Calculated properties

| Compound | Space group | Method | Result |
|---|---|---|---|
| ullmannite-type IrSbSe | P213 | GGA-PBE | formation energy -0.44 eV per atom |
| AsCoLi | P4/nmm | r²SCAN | density 5.57 g/cm³ |
| BrCl3Mo | Immm | HSEsol | largest atomic moment 0.80 μB; magnetisation 0.00 T |
| FeH3O3 | P6_3 | r²SCAN | largest atomic moment 3.91 μB; magnetisation 0.00 T; lead of parallel spins over the best other order -201 meV per magnetic atom |
| LiReO4 | I-4 | r2SCAN+rVV10 | calculated least direct gap 5.05 eV |
| Be7Se2Br10 | P1 | GGA-PBE | formation energy -0.96 eV per atom |
| Mn4AuAl | P4/mmm | r²SCAN | formation energy -0.26 eV per atom |
| Ni2Mn3O8 | R3m | r²SCAN | volume 10.5 Å³ per atom |